First-principles data

## monoclinic ordered Cu2ZnSn0.875Si0.125S4 [Cm]
r2SCANh results
cell volume per atom: 19.6 Å^3/atom

## 2H-BaMnO3 [P63/mmc]
r²SCAN results
ρ: 5.88 g/cm^3
energy relative to the most stable decomposition products: -29 meV per atom
cohesive energy: 5.38 eV per atom
measured: BaMnO3 (β, hexagonal, P63/mmc): density = 6.07 g/cm³ (pycnometry)

## rhombohedral NaTaSb2 [R-3m]
r2SCAN+rVV10 results
average energy of a set of vacancies: 1.20 eV

## MgNiAl4 [Cmcm]
r²SCAN results
net spin moment: 0.00 Bohr magnetons per atom